First-principles data

## HfSn(11-20) [R-3m], thickness t = 8.0 Å
GGA-PBEsol results
mean nearest-neighbour (NN) spacing: 2.964 angstrom
film thickness (nucleus to nucleus): 6.504 angstrom
minimum interatomic distance: 2.859 angstrom

## SrCd2PSb [P3m1]
GGA-PBEsol results
ΔHf: -0.52 eV/atom

## O3-type NaCrS2(11-20) [R-3m], thickness t = 7.1 Å
r²SCAN results
mean nearest-neighbour (NN) spacing: 2.436 angstrom
film thickness (nucleus to nucleus): 5.620 angstrom
minimum interatomic distance: 2.278 angstrom

## Cu3Au-type Pt3Cd(111), thickness t = 6.9 Å
r²SCAN results
mean nearest-neighbour (NN) spacing: 2.789 angstrom
film thickness (nucleus to nucleus): 5.127 angstrom
minimum interatomic distance: 2.775 angstrom

## Mg2B2O5 [P-1], Ga substituting for Mg (site 2 of 2), 12.5% Ga
r²SCAN results
net magnetic moment of the simulation cell (spin only): 1 Bohr magnetons
highest spin moment of any atom: 0.470 Bohr magnetons

## TiOCl [Pmmn], sheet, 1-layer
rVV10 results
ΔHf: -2.46 eV/atom

## YPdAl [P31m], zinc at the palladium position (ZnPd) (9-fold site), 1-in-9 replacement
AM05 results
remark: doubtful: it includes the strain energy of another functional's geometry
ΔE_sub: 1.08 eV

## Ti2Fe4SnC [P4/mmm]
r²SCAN results
volume: 11.6 A^3/atom

## NbSi2C3 [P3m1], (11-20) surface, 4.7 Å film
LDA results
E_vac − EF: 4.53 eV

## stibnite Sb2S3, sheet, 2-layer-thick film
PBE+D3(BJ) results
IP: 5.34 eV

## epsilon-TaN [P-62m], neutral tantalum vacancy (VTa) (3-fold site), Ta-rich case, periodic cell with 36 atoms
GGA-PBEsol results
remark: doubtful: it includes the strain energy of another functional's geometry
formation energy E_f: 4.78 eV

## CrB-type NiB, copper at the nickel position (CuNi), 1-in-12 replacement
GGA-PBEsol results
a: 2.907 angstrom
lattice constant b: 7.325 angstrom
lattice parameter c: 2.971 angstrom
average bond length at the dopant site (7 nearest neighbors): 2.187 angstrom
relative change in mean atomic volume: 0.883 %

## In2Al8P5Sb2As3 [Cm]
r²SCAN results
volume: 23.8 A^3/atom

## Y2ScAlN4 [R-3m]
B3LYP results
calculated largest gap near EF: 1.685 eV
calculated HOMO-LUMO energy gap ΔEHL: 1.685 eV

## InGaAl2Sb4(010) [Cm], thickness t = 6.6 Å
GGA-PBEsol results
remark: doubtful
E_vac − EF: 4.79 eV

## Fe5Co2MnPtNi [Pm]
r²SCAN results
remark: doubtful: it includes the strain energy of another functional's geometry
ΔHf: -0.07 eV/atom

## TaMo3S6Te2 [P-6m2], neutral tellurium vacancy (VTe), 36-atom supercell, referenced to the pure elements
LDA results
remark: doubtful: it includes the strain energy of another functional's geometry
formation energy E_f: 1.60 eV

## FeTi2S4(110) [C2/m], thickness t = 9.5 Å
RPBE results
remark: doubtful
E_vac − EF: 4.61 eV

## MgZnF4 [Cmmm]
GGA-PBE results
a: 6.702 angstrom
lattice constant b: 6.725 angstrom
lattice parameter c: 3.134 angstrom

## monoclinic HfO2(010) [P21/c], thickness t = 10.3 Å
GGA-PBE results
remark: doubtful: the cell's symmetry or starting geometry may have kept it from a lower structure
E_vac − E_CBM: 1.82 eV
experiment: HfO2 (phase not stated): electron affinity = 2.7 eV

## GaTe, sheet
rSCAN results
calculated largest gap near EF: 1.768 eV
calculated HOMO-LUMO energy gap ΔEHL: 1.768 eV

## TiN [I4/mmm], biaxially strained by -1% in the (001) plane
WC results
electronic density of states near the Fermi level (within about 0.4 eV): 0.380 states/eV per atom

## CuGaOS(11-20) [P3m1], thickness t = 3.5 Å
PBEsol+D3(BJ) results
calculated Eg (direct): 1.791 eV

## PdNiGe2 [Pmn21]
PET-OMat-S (machine-learned potential) results
shear modulus (VRH average): 43.08 GPa
isotropic Young's modulus in the Voigt–Reuss–Hill (VRH) scheme: 115.7 GPa